Calculated properties

We ran r2SCAN ΔSCF on r2SCAN+rVV10 geometries on a surface Ge atom (bonded to 3 Ge, and to C of the adsorbate; 0.5 Å below the adsorbate-free surface's top heavy atom; one of 2 alike) beside intact adsorbed thiophene on bare Ge(100), with buckled dimers (p(2×2)) (coverage 0.78 per nm²) (remark: its lab check passed, but had no case like this; a 3p hole stands in for the 3d one) and found that its core-level Ge 3d5/2 binding energy (from the vacuum level of the adsorbate-free surface, calibrated to one measured line) is 33.70 eV, its core-level Ge 3d5/2 binding-energy shift (relative to the substrate's own line) is -0.10 eV, its initial-state part of the Ge 3d5/2 shift (relative to the substrate's own line) is -0.19 eV and its final-state (screening) part of the Ge 3d5/2 shift (relative to the substrate's own line) is 0.09 eV. When single Ga atom on freestanding monolayer 1H-WSe2 with an O_Se substitutional defect in the upper face (at the transition state for passing through) is calculated with r2SCAN+rVV10, the deformation energy of the sheet is 5.64 eV. We ran DD-r2SCAN on a pair made of F replacing O and Mg replacing Si in alpha-quartz SiO2 (net spin 1 μB at charge +2 and 0 μB at charge +1) (remark: it has rearranged away from the named sites; such barriers missed their lab check, and real ones can be far lower) and found that its classical capture barrier from the configuration-coordinate curves (hole capture at charge +1) is 0.07 eV and its Marcus capture barrier (hole capture at charge +1) is 0.05 eV. We ran transition-state theory on HSE06-D3(BJ)//r2SCAN+rVV10 with a CCSD(T) cluster correction on the reaction SiH3(g) + H* → SiH4(g) (abstraction by a radical) at a surface C atom on H-saturated diamond(110) (1.07 nm² cell) (remark: r2SCAN+rVV10 missed its lab check on barriers) and found that its log10 of the rate of crossing the barrier in s⁻¹ (from the gas at 1 Torr, per free site, 700 °C) is 1.9, its log10 of the rate of crossing the barrier in s⁻¹ (from the gas at 1 Torr, per free site, 900 °C) is 2.4 and its log10 of the rate of crossing the barrier in s⁻¹ (from the gas at 1 Torr, per free site, 1100 °C) is 2.8. We ran LAK ΔSCF on r2SCAN geometries on a Zn atom (with a share of the trapped electrons; neighbours O at 1.93, 1.98 and 2.05 Å; nearest metal In at 2.56 Å; 2.19 Å from the defect) at an O vacancy holding one H (charge -1; as H on metal; the missing O was bonded to 2 In, 1 Ga and 1 Zn; nearest metals Ga at 2.1 Å, In at 2.2 Å, Zn at 2.2 Å, In at 2.4 Å and Zn at 3.2 Å) in amorphous indium gallium zinc oxide with an atomic ratio of In:Ga:Zn = 1:3:2 (remark: not checked against measurements; a learned potential made the glass; it may ionize in a larger cell; metals trap two of the electrons, and in HSE06 such forms are almost never as stable as charge +1; without the cell's charged background, about 0.2 eV higher per unit of positive charge) and found that its core-level Zn 2p binding-energy shift (relative to its element's mean in the defect-free film) is -0.73 eV. We ran r²SCAN on Ru substituting for Al at the coincidence interface of Al-terminated θ-CuAl2(001) with Ti(0001) (one solute atom per 1.08 nm², matched at 3:15 surface cells, rotated by 15°, Ti strained by 0.1% and -3.6%) (remark: not checked against measurements; an idealized interface, with no sites tried inside the Ti; the partner has distorted; the host has moments that may be an artifact; the interface was relaxed in a higher electronic state; the conductor would break within itself first; the fracture surfaces are metastable) and found that its free-surface segregation energy from a substitutional site in bulk CuAl2 (negative if bound) (solute on the Ti fracture surface) is 0.08 eV. When the second intermediate in the aqueous cleavage of the Si-O bond of Si(OSiH3)F2-OSiH3 (a cluster model of SiO2) by H3PO4 (4 further explicit waters, etchant at 1 mol/L, associative path; at this point: adduct) is calculated with ωB97M-V/SMD//B3LYP-D4, the Si-O Wiberg bond order (bond to the leaving group) is 0.42, the intrinsic atomic orbital charge on the central Si is 1.98 e and the intrinsic atomic orbital charge on the leaving O is -0.85 e. We ran PBE0-D3(BJ)//ωB97X-D3(BJ) on the gas-phase protolysis MoCp2Cl2 + HI → MoCpCl2I + CpH (remark: the same calculation in ωB97M-V missed its lab check on transition metals' reaction enthalpies) and found that its reaction enthalpy at 298 K is 24.5 kJ/mol. When GaN, layered hexagonal, buckling suppressed by constraint, cation-site dopants Be (16.7%) and Si (16.7%) (stress-free, one quasi-random Ga32Be8Si8N48 cell) is calculated with LDA (remark: not checked against measurements), the energy relative to the wurtzite phase is 475.9 meV per formula unit. We ran RPBE on r2SCAN+rVV10 geometries on a short-circuited CoAl/KNbO3/CoAl (001) heterostructure with Co-terminated CoAl and with KNbO3 in the tetragonal P4mm phase (16 cation planes thick, ending in NbO2 below and KO above, CsCl-type CoAl strained to fit the film, abrupt single-domain model, polarized toward the top interface) (remark: the same calculation in HSE06 missed its lab check; carriers spilled into the film in r2SCAN+rVV10, so barriers and fields reflect a pinned band edge, not the interface) and found that its electron barrier (interface that the polarization points away from) is 0.32 eV, its electron barrier (interface that the polarization points toward) is -0.22 eV, its hole barrier (interface that the polarization points away from) is 1.32 eV and its hole barrier (interface that the polarization points toward) is 1.86 eV. We ran r2SCAN+rVV10 on tetragonal (P42/nmc) ZrO2 with Ho on 18.8% of the cation sites and compensating vacancies on 4.69% of the O sites (stress-free, one quasi-random Zr26Ho6O61 cell) (remark: nearer to cubic than to tetragonal) and found that its volume per cation site is 34.01 Å³. When a pair made of Hf replacing Al and O replacing N in AlN (charge +1, spin 1/2, about C1 symmetry, nucleus: N with 4 Al at 1.88 to 1.90 Å, 3.61 Å from the atom with the most spin) is calculated with r2SCAN on HSE06 geometries (remark: in a test radical the isotropic part was over 25% off the all-electron value), the isotropic ¹⁴N hyperfine coupling a is 27.5 MHz and the axial ¹⁴N hyperfine coupling b (A∥ = a + 2b) is 2.18 MHz.